Calculated properties

CuAgCdSiSe2Te2 in P1
functional: HLE16
remark: doubtful
average high-frequency dielectric constant: 6.717
directionally averaged long-wavelength refractive index: 2.592

CaWSe2O2 in I41
functional: GGA-PBEsol
remark: doubtful
average high-frequency dielectric constant: 9.821
directionally averaged long-wavelength refractive index: 3.134